Simulation summary

Calculations on a sheet of ScSb5Se3Te6 (Cm) (1 layer) with HSE06+D3 yield a theoretical band-gap energy of 1.2 eV.
Calculations on N_P (site 3 of 3) in ordered GaP0.875As0.125 (#146) (on 1 of 14 sublattice sites) with HSE yield a theoretical max. energy gap near E_F of 0.642 eV and a theoretical E_gap (HOMO-LUMO) of 0.642 eV.
With HSE06+D3(BJ), we obtain for a neutral Mo interstitial in Ta3MoS7Se (R3m) (36-atom cell) (remark: doubtful: the cells may differ in a second way, such as a distortion that only some of them made, so their differences needn't come from the stated change) a mean density of states in a window of roughly ±0.4 eV centred on E_F of 0.451 states/eV per atom.
Calculations on Fe2Ir2O7 (Fd-3m) with r²SCAN (remark: not the ground state) yield a volume per atom of 10 A^3/atom.
With HSE, we obtain for a neutral C vacancy (next to 6 Ta) in HfTa2VC3 (R3m) (28-atom cell) a mean density of states in a window of roughly ±0.4 eV centred on E_F of 0.324 states/eV per atom.
Calculations on CoAgK2H6 (#164) with PET-OMat-S (machine-learned potential) yield a c44 of 8.69 GPa, a Voigt-Reuss-Hill Poisson ratio ν_VRH of 0.260, a speed of sound (longitudinal, polycrystalline) of 4.112 km/s, a polycrystalline shear wave velocity of 2.342 km/s and a Debye temperature Θ_D from the average sound velocity of 317.9 K.
Calculations on In_Si (site 1 of 2) in BeMgSi2P4 (#82) (on 1 of 10 sublattice sites) with GGA-PBEsol (remark: doubtful: the moment doesn't fit the electron count, so bands are partly filled on this k-mesh) yield a theoretical max. energy gap near E_F of 1.110 eV and a theoretical E_gap (HOMO-LUMO) of 0.000 eV.
Calculations on the (001) NbTaGe surface (#62) (4.2 Å thick film) with SevenNet-l3i5 (machine-learned potential) yield a surface energy γ of 1.9 J/m².